DFT results

| compound | system | theory | remark | result |
|---|---|---|---|---|
| free-standing (010) slab of polar orthorhombic (Pca21) HfO2 with 6 cation layers | c as the polar axis, uptake of 3 H2O per surface in a 26 Å² cell | r2SCAN+rVV10 | not checked against measurements; some molecules are loosely bound and turn easily; sensitive to the arrangement of H | absolute value of the vacuum-level discontinuity across the film 0.04 eV; ionisation energy change ΔIE from the bare film (bulk band-edge reference, two-face average) -1.41 eV |
| free-standing ZrO2 slab (parent phase: antipolar orthorhombic Pbca, orientation: (100), cation layers: 6) | Miller indices referred to a 10.1 × 5.3 × 5.1 Å cell, 2 NH3 adsorbed per 27 Å² surface cell on each side | LDA on r2SCAN+rVV10 geometries | not checked against measurements; sensitive to the arrangement of H | absolute value of the vacuum-level discontinuity across the film 0.00 eV |
| a free-standing (11-20) film of 10 cation layers cut from wurtzite (P63mc) ZnO | with 3 H2O taken up on each face per 29 Å² cell | LDA on r2SCAN+rVV10 geometries | not checked against measurements; some molecules are loosely bound and turn easily; sensitive to the arrangement of H | absolute value of the vacuum-level discontinuity across the film 0.01 eV |
| a free-standing (110) film of 8 cation layers cut from polar orthorhombic (Pca21) Hf0.5Zr0.5O2 | polar axis c, Hf and Zr in alternate planes, with 5 H2O taken up on each face per 37 Å² cell | PBEsol on r2SCAN+rVV10 geometries | not checked against measurements; some molecules are loosely bound and turn easily; sensitive to the arrangement of H | absolute value of the vacuum-level discontinuity across the film 0.00 eV |
| a free-standing (100) film of 6 cation layers cut from β (C2/m) Ga2O3 | indexed on a 12.2 × 3.0 × 5.8 Å cell, 2×1 cell, with 2 NH3 taken up on each face per 35 Å² cell | PBEsol on r2SCAN+rVV10 geometries | not checked against measurements; some molecules are loosely bound and turn easily; sensitive to the arrangement of H | absolute value of the vacuum-level discontinuity across the film 0.00 eV |
| a free-standing (112) film of 6 cation layers cut from anatase (I41/amd) TiO2 | with 3 H2O taken up on each face per 29 Å² cell | LDA on r2SCAN+rVV10 geometries | not checked against measurements; some molecules are loosely bound and turn easily; sensitive to the arrangement of H | absolute value of the vacuum-level discontinuity across the film 0.01 eV |